At the DFT (r2SCAN) level, tetragonal iron trigallide (FeGa3) in P42/mnm shows a mass per unit volume of 7.12 g/cm³ and an atomisation energy per atom of 3.39 eV/atom.
According to r2SCAN+rVV10, cubic Ti3PbC in Pm-3m (no spin) has a mass per unit volume of 7.86 g/cm³, an atomisation energy per atom of 5.64 eV/atom and a N(EF) of 0.816 per eV per atom.
According to DFT (r2SCAN), tetragonal ScAu2 in I4/mmm has a mass per unit volume of 13.27 g/cm³, an energy relative to competing phases of -94 meV per atom, an atomisation energy per atom of 4.50 eV/atom and a N(EF) of 0.34 per eV per atom.
According to r2SCAN+rVV10, Sr2AgO2Cl in R-3m has a mass per unit volume of 4.45 g/cm³, an energy relative to competing phases of 24 meV per atom and an atomisation energy per atom of 4.66 eV/atom.